{"formula": "CuSc2AsS2", "sg": "R3m, No. 160", "xc": "r²SCAN+rVV10", "shear modulus [GPa]": 46, "Young's modulus [GPa]": 118}
{"formula": "AlB2-type yttrium diboride", "sg": "P6/mmm, No. 191", "xc": "r²SCAN", "shear modulus [GPa]": 158, "Young's modulus [GPa]": 360}